[PET-OMat-S (machine-learned potential)] V2IrC (R-3m): elastic constant C44 = 123.3 GPa, Poisson's ratio (Hill average) = 0.267, longitudinal speed of sound in a polycrystal = 6.447 km/s, transverse speed of sound in a polycrystal = 3.635 km/s, elastic Debye temperature = 531.2 K
[HSE06] hexagonal barium gold silicide (BaAuSi) (P6₃/mmc): density of states within about 0.2 eV of the Fermi level = 0.624 states/eV per atom
[HSE06] monoclinic yttrium scandium carbide (YScC) (P2/m), uniaxially strained by +2.4% along [010]: volume = 21 Å³/atom
[r²SCAN] monoclinic lead magnesium tin selenide (Pb₂MgSnSe₄) (P2/m), uniaxially strained by +1.5% along [010]: volume = 27 Å³/atom
[HSE06+D3] Xe (Pm-3n): volume = 75 Å³/atom
[HSE06] monoclinic intermetallic Au₂Ag₃ (C2/m) (remark: without LO-TO splitting): top optical phonon = 144 cm-1
[SOGGA11] cubic intermetallic TaNb₆In (Pm3̄): lowest optical phonon at the zone centre (negative if imaginary) = 73.00 cm⁻¹
[CHGNet 0.3.0 (machine-learned potential)] Fe2As2O7 (C2/m) (remark: doubtful: it relaxed to a cell whose proportions differ from the given one's by over 8%): volume = 13 Å³/atom
[HISS] L12 Au₃Cu, +2% equibiaxial strain in (110): lowest optical phonon at the zone centre (negative if imaginary) = 78.28 cm⁻¹
[LDA] tetragonal cesium sodium lithium selenide (Cs₂NaLiSe₂) (P4̄m2): hole mass (harmonic mean over directions) = 0.926 m_e
[GGA-PBEsol] rhombohedral HgGa₄Sb₄Te (R3m), uniaxially strained by +2% along [112̄0]: energy relative to the unstrained cell = 2.401 meV/atom, uniaxial stress, positive in tension = 1.296 GPa
[r²SCAN] Mg2CdZnO4 (P-4m2): lattice constant a = 3.308 Å, lattice constant c = 9.391 Å, density = 4.692 g/cm³, mean distance to the nearest neighbour = 2.002 Å, shortest distance from Mg to its first shell of neighbours = 1.972 Å, longest distance from Mg to its first shell of neighbours = 1.972 Å
[r²SCAN] Mg2ZnCd2O5 (Imm2): energy of formation = -1.9 eV/atom
[r²SCAN] Ba2MnH7 (Cm): transverse speed of sound in a polycrystal = 1.774 km/s, elastic Debye temperature = 251.3 K
[r²SCAN] ZrMn2O6 (P-31m) (remark: not the ground state): lowest optical phonon at the zone centre (negative if imaginary) = 197.7 cm⁻¹
[GGA-PBEsol] Sr2ZnO2Br2 (C2/m), -1% biaxial strain in the (100) plane: static permittivity = 11
[GGA-PBEsol] cubic intermetallic CaLi₂ (Fd3̄m): phonon-limited resistivity at 300 K = 10 μΩ cm
[r²SCAN] Sr2In3Sn (Cm): density of states within about 0.2 eV of the Fermi level = 0.371 states/eV per atom, Drude plasma energy (mean over directions) = 3.138 eV, resistivity times mean free path, ρλ (mean over directions) = 28.60 10⁻¹⁶ Ω m²
[HSE06+BSE] orthorhombic zirconium molybdate (ZrMo₂O₈) (Pmn2₁): binding energy of the lowest direct exciton = 1.286 eV, energy of the lowest bright exciton = 3.603 eV, refractive index at 589 nm with excitons = 2.059
[MN15-L] monoclinic Ca₂Cd₃Se₄Te (Cm): hole mass (harmonic mean over directions) = 0.609 m_e
[SCAN+rVV10] InRh2NiC (P4/mmm), on the lattice of MgRh2NiC: net moment = 0.0 μB/atom
[HSE06] hexagonal lanthanum silver nickel antimonide (La₂AgNiSb₂) (P6̄m2): density of states within about 0.2 eV of the Fermi level = 0.728 states/eV per atom
[SevenNet-l3i5 (machine-learned potential)] tetragonal intermetallic W₂RuPt (I4/mmm): shear modulus (Hill average) = 77.25 GPa, Young's modulus (Hill average) = 213.7 GPa, elastic constant C11 = 341.9 GPa, elastic constant C12 = 306.0 GPa, elastic constant C13 = 245.4 GPa, elastic constant C33 = 477.4 GPa
[HISS] VGe (P213), on the lattice of RuGe: density of states within about 0.2 eV of the Fermi level = 0.284 states/eV per atom